[r²SCAN] IrRh2Re2 in Cmcm: formation energy per atom = -0.2 eV per atom
[r²SCAN] WMoSe2I2 in Imm2: formation energy per atom = -0.5 eV per atom
[r²SCAN] AlF3 in P-62c: formation energy per atom = -3.7 eV per atom; vs measured: AlF3 (trigonal, R-3c): formation enthalpy -3.913 eV/atom (298.15 K)
[r2SCAN+U] TiMnBeO4 in Imma: formation energy per atom = -2.7 eV per atom